- Ru2CoCuAl2 [#123]: DFT (LDA) near-Fermi-level density of states (DOS, window half-width ≈ 0.2 eV) 1.088 states/eV per atom
- Sr2NbO4 [I4/mmm], In substituting for Nb, 1 in 5: DFT (r2SCAN) cell length a 4.050 angstrom, unit-cell parameter c 12.61 angstrom, avg. dopant–NN distance (6 neighbors) 2.117 angstrom, relative change in volume per atom 1.269 %
- Pt5Al3 [#55], substitutional arsenic on the aluminum site (As(Al)) (next to 2 Al and 10 Pt), site fraction 1/12: MS1 (remark: doubtful: it includes the strain energy of another functional's geometry) energy of substitution 3.13 eV
- WCoNi2 [#139], (100) surface, 3.5 Å thin film: HSE03 (remark: doubtful: the cells may be in different spin or electronic states, so their differences needn't come from the stated change) near-Fermi-level density of states (DOS, window half-width ≈ 0.2 eV) 0.776 states/eV per atom
- PbBi2S4 [#166], 2D sheet, 2 monolayers: hybrid DFT (HSE06) calculated minimum direct band gap 1.455 eV
- Ag4Hg2SiGeS8 [#6]: DFT (PBEsol) direction-averaged hole mass mh (harmonic mean) 0.408 m_0, optical transition energy (median) 4.338 eV, enthalpy of mixing ΔH_mix from the Pmn21 end members Ag2HgSiS4 and Ag2HgGeS4 0.514 meV atom⁻¹
- BaLa2PdO5 [#127]: hybrid DFT (HSE06) calculated max. energy gap near EF 4.364 eV, calculated electronic gap between occupied and empty levels 4.364 eV
- LiSnBr3 [#11], (010) surface, 6.5 Å thin film: hybrid DFT (HSE06) specific surface energy 0.14 J m⁻²